DFT results

(NH2 + H)/AlN(10-10) (one Al-NH2 bond per top Al, one N-H bond per top N), Al atom (in CH3Al; bonded to C, and to 3 N of the surface) of the adsorbed product of the step N-H* + N-AlMe2* → (N)2AlMe* + CH4 (earlier: AlMe3 monomer binds at N-H and loses Me as CH4), coverage 1.08 per nm² by r2SCAN on r2SCAN+rVV10 geometries (remark: the product may have lower forms) -> ground-state Bader charge of Al 2.36 e, QTAIM charge of Al in the presence of the core hole, including the hole's charge 2.53 e, Bader electrons gained by the adsorbate upon core-hole creation (overestimates the charge transfer) 0.55
clean α-Al2O3(0001), surface Al atom (bonded to 3 O, and to As of the adsorbate; 0.2 Å above the adsorbate-free surface's top heavy atom) beside intact adsorbed AsH3, coverage 0.73 per nm² by r2SCAN on r2SCAN+rVV10 geometries -> ground-state Bader charge of Al 2.44 e, QTAIM charge of Al in the presence of the core hole, including the hole's charge 2.79 e